At the GGA-PBEsol level, the band of the bend of OH bonded to Si (the higher in wavenumber of 2 such; one mode per cell) at the reacting site before the step O-H* + HfCl4 → O-HfCl3* + HCl on amorphous SiO₂ surface model (OH coverage = 4.1 nm⁻²) (1.5 nm² cell) (remark: not checked against measurements; one small patch, and a learned potential made the glass; rough, from few k-points) shows an infrared intensity (per cell, summed over both in-plane directions) of 180 km/mol.